DFT results

wurtzite GaN (No. 186), F_{i} defect, charge 0, spin 1/2, about Cs symmetry, nucleus: Ga with 4 N at 1.95 Å, 1.95 Å from the atom with the most spin, mean of 2 alike by HSE06 (remark: this charge is never the stable one) → quadrupole coupling eQVzz/h of ⁶⁹Ga 18.2 MHz, field-gradient asymmetry η 0.68, net spin on the atom (in its Voronoi cell) -0.007 electrons, net s spin on the atom (in its PAW sphere) -0.004 electrons, net p spin on the atom (in its PAW sphere) -0.009 electrons, net d spin on the atom (in its PAW sphere) 0.004 electrons
β-Ga2O3 (C2/m), vacancy of Ga, charge -1, spin 1, on the Ga site with 4 O at a mean 1.84 Å, about C2h symmetry, nucleus: Ga with 6 O at 1.97 to 2.03 Å, part of the defect, 3.72 Å from the atom with the most spin by DD-PBE0 on HSE06 geometries → quadrupole coupling eQVzz/h of ⁶⁹Ga 20.1 MHz, net spin on the atom (in its Voronoi cell) -0.001 electrons